DFT results

- Ag2Zn2SiO5 [P-1]: r2SCAN cell volume per atom 13.8 Å^3/atom
- Al$_{2}$CaMnO$_{6}$ [C2/c]: r²SCAN+U ΔH$_{f}$ -2.93 eV per atom
- Ca$_{6}$LiNi$_{3}$O$_{12}$ [P1]: r2SCAN ΔH$_{f}$ -2.33 eV per atom
- GeMn$_{3}$Nb$_{4}$ [I4/mmm]: r2SCAN cell volume per atom 16.2 Å^3/atom
- Be$_{3}$O$_{10}$Sc$_{2}$SiSr$_{2}$ [R3m]: r2SCAN ion-clamped dielectric constant (r²SCAN) 3.45
- ordered CoGa$_{0.5}$Al$_{0.5}$ [P$\bar{6}$m2]: r2SCAN calculated band gap 0.00 eV
- Co3Ag3Sb4 [Pm]: r²SCAN+rVV10 cell volume per atom 18.5 Å^3/atom
- Fe$_{6}$NPd$_{2}$ [Fm$\bar{3}$m]: r2SCAN maximum atomic magnetic moment μ$_{max}$ 2.82 μ_B, saturation magnetization 1.92 T, magnitude of the spin polarization at the Fermi level 64 %, ferromagnetic stabilization energy relative to the lowest competing magnetic order 110.4 meV per magnetic atom
- NiSi$_{2}$Tc [P4/mmm]: r2SCAN magnetic moment per atom 0.00 Bohr magnetons per atom
- Y5C [C2/m]: r2SCAN cell volume per atom 28.9 Å^3/atom
- Mn2SiC [R-3m, rhombohedral]: r2SCAN bulk modulus B 187 GPa
- CaYAlO$_{4}$ (CALYO) [I4mm]: HSE06 calculated band gap 5.14 eV
- Au2Hf2O5 [C2]: r2SCAN magnetic moment per atom 0.00 Bohr magnetons per atom
- Fe$_{4}$HfP$_{2}$(221) surface [P4$_{2}$/mnm]: r2SCAN surface energy 1.77 J/m2
- AlBaNaO$_{3}$ [C2/c]: r2SCAN shear modulus of elasticity 53 GPa, elastic modulus (E) 135 GPa
- luzonite-type Ga$_{0.75}$Al$_{0.25}$As: HSE06 calculated band gap 1.66 eV; vs experiment: Ga0.75Al0.25As (alloy, F-43m): band gap = 1.81 eV (film, 300 K, direct, reflectivity)
- half-Heusler TiIrAs [F-43m]: r2SCAN volumetric mass density 10.18 g cm⁻³, energy above the lowest-energy combination of other phases -85 meV per atom, cohesive energy 5.86 eV per atom
- BiOY [P4/nmm]: r²SCAN+rVV10 cell volume per atom 22.3 Å^3/atom
- Fe$_{2}$HfPd$_{5}$ [I4/mmm]: r2SCAN ΔH$_{f}$ -0.45 eV per atom
- NiAs-type chromium monotelluride(20$\bar{2}$3) surface: r2SCAN surface energy 0.45 J/m2
- Ca$_{2}$Cu$_{3}$Mn$_{3}$O$_{24}$Tc$_{8}$ [Pmmm]: r²SCAN+U energy gain of the lowest magnetic state found (collinear or noncollinear) over the trial's own order 2.9 meV per magnetic atom, stabilisation energy of non-collinear magnetic order at fixed crystal structure 5.9 meV per magnetic atom, spin-spin angle θ$_{ij}$ of the nearest noncollinear pair 107 deg, noncollinear stabilization energy relative to the most stable collinear configuration 2.9 meV per magnetic atom, noncoplanar stabilization energy relative to the most stable coplanar or collinear spin configuration 0.0 meV per magnetic atom, stabilization energy of the lowest collinear or noncollinear state relative to the ferromagnet 186 meV per magnetic atom
- Cl$_{2}$Mn$_{2}$Te [Ibam]: r²SCAN+rVV10 ΔH$_{f}$ -1.13 eV per atom
- Mn5Te8 [F-43m]: r2SCAN bulk modulus B 35 GPa
- As$_{4}$CdIn$_{2}$Sn(211) surface [I$\bar{4}$]: r²SCAN+rVV10 surface energy 0.72 J/m2
- Au$_{5}$CuSe$_{3}$ [C2/m]: r²SCAN+rVV10 ΔH$_{f}$ -0.05 eV per atom
- As$_{2}$Ba$_{3}$O$_{5}$Sc$_{2}$V$_{2}$ [I4/mmm], double counting: following, bands: pbesol, kelvin: 600: PBEsol+DMFT at 600 K magnetic-ion share of the DMFT DOS at the gap edge where that share is smaller (0 if gapless or if a wide band sets the gap) 0.00 %
- NaNbO$_{3}$ (sodium niobate) [Pbcm]: DD-r²SCANH with spin-orbit coupling calculated band gap 6.88 eV; vs experiment: NaNbO3 (perovskite, Pbcm): band gap = 3.3 eV
- TiU [Pmma]: PBEsol ΔH$_{f}$ -0.06 eV per atom
- NbMn6AlC2 [Fm-3m]: r2SCAN calculated band gap 0.00 eV
- Ni7Ge [Fm-3m]: r2SCAN volumetric mass density 9.28 g cm⁻³, energy above the lowest-energy combination of other phases 21 meV per atom, cohesive energy 4.66 eV per atom, electronic density of states at the Fermi level N(E$_{F}$) 0.85 per eV per atom
- SbSe$_{4}$Y [P$\bar{3}$m1]: r²SCAN+rVV10 volumetric mass density 5.57 g cm⁻³, energy above the lowest-energy combination of other phases 205 meV per atom, cohesive energy 3.84 eV per atom, electronic density of states at the Fermi level N(E$_{F}$) 0.61 per eV per atom
- Mo$_{3}$N$_{5}$SiSn [P1]: r²SCAN+rVV10 magnetic moment per atom 0.00 Bohr magnetons per atom